DFT results

W(110) (bare) against a-Si$_{3}$N$_{4}$ terminated by NH$_{2}$ at 4.3 per nm² and NH at 4.3 per nm², initial uptake of Mo(CO)6 after the inhibitor 1,3-dimethylimidazol-2-ylidene (100 Pa; a full layer wherever it stays), p$_{precursor}$ = 10 Pa by transition-state theory on r²SCAN+rVV10 (no better than guessing on published processes) (remark: this method missed its lab check on sticking probabilities; first steps on ideal surfaces, not a film's selectivity; one patch of a glass that a learned potential made; the slab has a lower form; this approach missed its lab check on selectivity; uptake on W(110) is rough) -> orders of magnitude by which uptake on W(110) is faster than on Si$_{3}$N$_{4}$ at 150 °C 10.7, orders of magnitude by which uptake on W(110) is faster than on Si$_{3}$N$_{4}$ at 250 °C 8.7, orders of magnitude by which uptake on W(110) is faster than on Si$_{3}$N$_{4}$ at 350 °C 7.3